Calculated properties

Calculations on CaY₂Cu₉ (R3̄m) with r²SCAN yield a mean atomic volume of 15.7 A^3/atom.